First-principles data

HSE06 gives Cu1 Nd1 S1 Se2 Sr1 (Cmcm) (remark: 4f levels left out) a calculated direct gap E_g^dir of 2.18 eV. HSE06 predicts that Ga1 O5 Pb1 Pu1 (C2/c) has a calculated direct gap E_g^dir of 2.28 eV. HSE06 gives Pr1 S6 Tm3 (P21/m) (remark: 4f levels left out) a calculated direct gap E_g^dir of 1.77 eV. HSE06 gives Au1 Rb1 (Pm-3m) a calculated direct gap E_g^dir of 1.81 eV, a calculated band-gap energy (incl. SOC) of 0.28 eV and a calculated direct gap E_g,dir with spin-orbit coupling included of 1.35 eV. GW (G0W0 from r2SCAN) predicts that Al2 Ga1 P3 (Cc) has a calculated direct gap E_g^dir of 2.94 eV, a Z factor at the valence band edge of 0.77, a QP renormalization factor Z_CBM of 0.80, a calculated band-gap energy (incl. SOC) of 2.58 eV and a calculated direct gap E_g,dir with spin-orbit coupling included of 2.94 eV. HSE06 gives As2 C1 O5 (P1) a calculated direct gap E_g^dir of 5.44 eV and a calculated band-gap energy (incl. SOC) of 5.33 eV. r2SCAN+rVV10 predicts that Ba2 Ga1 Ge1 P1 (P21/m) has a calculated direct gap E_g^dir of 0.37 eV. GW (G0W0 from HSE06) predicts that SiSe (Imma) has a calculated direct gap E_g^dir of 1.45 eV, a Z factor at the valence band edge of 0.78, a QP renormalization factor Z_CBM of 0.79, a calculated band-gap energy (incl. SOC) of 1.45 eV and a calculated direct gap E_g,dir with spin-orbit coupling included of 1.45 eV. HSE06 predicts that TlGdCu2F8 (I422) has a calculated direct gap E_g^dir of 3.82 eV and a calculated band-gap energy (incl. SOC) of 3.79 eV. HSE06 gives clinopyroxene LiFeSi2O6 (C2/c) a calculated direct gap E_g^dir of 4.05 eV. HSE06 predicts that Al2 Ca3 N4 (P212121) has a calculated direct gap E_g^dir of 3.39 eV and a calculated band-gap energy (incl. SOC) of 3.35 eV. HSE06 predicts that Hg1 Sn2 Sr4 (R-3m) has a calculated direct gap E_g^dir of 0.99 eV, a calculated band-gap energy (incl. SOC) of 0.28 eV and a calculated direct gap E_g,dir with spin-orbit coupling included of 0.64 eV.